DFT results

crystal  space group  system  functional  remark  result
NiNb2S4Se2  C2/m  -  DFT-LDA  doubtful: it includes the strain energy of another functional's geometry  enthalpy of formation -0.95 eV atom⁻¹
Hf<sub>2</sub>Fe<sub>2</sub>Ir<sub>2</sub>InGa  P-4m2  -  DFT-LDA  doubtful: it includes the strain energy of another functional's geometry  enthalpy of formation -0.52 eV atom⁻¹
Pb<sub>2</sub>LiCuS<sub>2</sub>F<sub>2</sub>  P-4m2  -2.4% biaxial strain in the (001) plane  CHGNet 0.3.0+D3(BJ) (machine-learned potential)  -  E<sub>strained</sub> − E<sub>unstrained</sub> 3.436 meV atom⁻¹; direction-averaged in-plane stress σ<sub>ip</sub> (positive for tension) -1.354 GPa
Ru<sub>2</sub>Co<sub>3</sub>PtAl<sub>6</sub>  P4/mmm  -  PET-OMat-S (machine-learned potential)  -  V/N 12.8 Å³ per atom
C8H6BrN  P-1  -  SOGGA11  doubtful  m<sub>h</sub>* (harmonic average over directions) 4.409 m_0
Si<sub>9</sub>C<sub>7</sub>  P3m1  at 4 GPa  r²SCAN+rVV10  -  lattice parameter a 2.804 Å; c lattice constant 25.43 Å; calculated density 3.230 g/cm³; average nearest-neighbor distance 1.869 Å; shortest C nearest-neighbour distance 1.534 Å; first-shell C bond distance (max.) 1.901 Å
ScIn<sub>2</sub>Al<sub>2</sub>N<sub>5</sub>  R3m  -  HSE06 hybrid DFT  -  calculated direct band gap 1.882 eV
PbSnSe2  P-1  -  rev-vdW-DF2  -  m<sub>h</sub>* (harmonic average over directions) 0.125 m_0
Li<sub>2</sub>PbO<sub>3</sub>  Cmc2<sub>1</sub>  -  DFT (PBEsol)  -  polycrystalline shear wave velocity 1.934 km/s; elastic Debye temperature θ<sub>D</sub> 278.3 K
Pd<sub>2</sub>AuTl  P4<sub>2</sub>/mmc  at 6 GPa  DFT (PBEsol)  -  calculated band gap 0.00 eV
HfZr3Co4Pt4In4  P-43m  spins parallel  DFT (PBEsol)  -  lattice parameter a 6.406 Å; calculated density 12.17 g/cm³; average nearest-neighbor distance 2.766 Å
CsBaAs  P-62m  -  HSE06 hybrid DFT  -  calculated direct band gap 0.596 eV; m<sub>h</sub>* (harmonic average over directions) 0.355 m_0
CoVRhSe4  Cm  -  PET-OMat-S (machine-learned potential)  -  enthalpy of formation -0.45 eV atom⁻¹
Hf<sub>5</sub>AlRh<sub>4</sub>  P4/mmm  -  PET-OMat-S (machine-learned potential)  without LO-TO splitting  ω<sub>max</sub>(Γ) 276 cm^-1
MgZrPd<sub>2</sub>  Fm-3m  -  HSE06 hybrid DFT  -  calculated band gap 0.00 eV
Ag<sub>4</sub>AlSnSb<sub>2</sub>  P-4m2  -  rMS-RPBEl  -  enthalpy of formation 0.07 eV atom⁻¹
V<sub>2</sub>MoGe<sub>2</sub>  P4/mbm  +1% biaxial strain in the (110) plane  HSEsol  -  near-Fermi-level density of states (DOS, window half-width ≈ 0.2 eV) 0.530 states/eV per atom; E<sub>strained</sub> − E<sub>unstrained</sub> 3.239 meV atom⁻¹; direction-averaged in-plane stress σ<sub>ip</sub> (positive for tension) 3.629 GPa
CS2  P42/mnm  at 0.5 GPa  HSE06+D3  -  lowest ω<sub>opt</sub>(Γ) (< 0 if imaginary) 46.78 cm^-1
PdPb<sub>3</sub>P<sub>4</sub>  I-42m  -  SevenNet-l3i5 (machine-learned potential)  -  compression modulus 80 GPa
Nb<sub>2</sub>FeZn  P4/mmm  -  DFT (PBEsol)  -  near-Fermi-level density of states (DOS, window half-width ≈ 0.2 eV) 0.836 states/eV per atom; ⟨v<sub>F</sub>⟩ 3.127 10⁵ m/s; Hill-averaged shear modulus G<sub>H</sub> 69.26 GPa; VRH Young's modulus 184.7 GPa; elastic modulus C<sub>11</sub> 283.4 GPa; elastic modulus C<sub>12</sub> 132.4 GPa
CoNi2Cu3Al6  Pm  -  HSE06 hybrid DFT  -  near-Fermi-level density of states (DOS, window half-width ≈ 0.4 eV) 0.195 states/eV per atom; spin polarisation near the Fermi level -6.67 %; largest local magnetic moment (spin contribution) 1.296 Bohr magnetons
As<sub>2</sub>Se<sub>5</sub>  C2/m  -  BEEF-vdW  -  calculated band gap 0.00 eV
Mn<sub>2</sub>FePb<sub>3</sub>  Cmmm  -  DFT (PBEsol)  -  V/N 19.2 Å³ per atom
BaBiCuTe<sub>2</sub>Se  Cmc2<sub>1</sub>  -  DFT (PBEsol)  -  calculated band gap 0.71 eV
Pd<sub>6</sub>In<sub>2</sub>SnSb  P-6m2  -  GAM  -  enthalpy of formation -0.39 eV atom⁻¹
Au2HgSiSeTe3  P1  -  HSE06 hybrid DFT  doubtful: it includes the strain energy of another functional's geometry  enthalpy of formation -0.09 eV atom⁻¹
Ga<sub>3</sub>BN<sub>3</sub>P  Cm  at 3 GPa  r2SCAN meta-GGA  -  first-shell P bond distance (max.) 1.929 Å; relative volume change -1.873 %
HfRuGe  P-6m2  -  DFT-LDA  -  V/N 15.9 Å³ per atom
Cd<sub>3</sub>ZnSe<sub>3</sub>Te  Pm  -  evGW@r²SCAN  -  calculated band gap 1.87 eV
Cs<sub>4</sub>Ag<sub>2</sub>AsSb  Amm2  -  PET-OMat-S (machine-learned potential)  -  compression modulus 14 GPa
ZrPtS<sub>4</sub>  P2/m  +0.5% uniaxial strain along [001]  optB88-vdW  doubtful  m<sub>h</sub>* (harmonic average over directions) 0.659 m_0
W<sub>4</sub>Fe  I4/m  on the lattice of Cr4Fe  r²SCAN-L  -  near-Fermi-level density of states (DOS, window half-width ≈ 0.2 eV) 0.688 states/eV per atom; spin polarisation near the Fermi level 14.86 %; largest local magnetic moment (spin contribution) 1.275 Bohr magnetons